Calculated properties

| compound | symmetry | functional | longitudinal electron mobility μn in the channel [cm²/(V s)] | electron–polar-phonon scattering rate in the channel [per ps] |
|---|---|---|---|---|
| Bi2Se3 | R-3m | DFT-HSE06 | 232 | 45.1 |
| Bi3ScS6 | R-3 | DFT-HSE06 | 8.2 | 131.5 |